Computed values

Within N12, Ti2TaHfN4 (I4/mmm) is found to have a calculated band gap of 0.00 eV.
Within r2SCAN, BiGaO3 (Cm) is found to have a mean atomic volume of 13.0 Å^3/atom.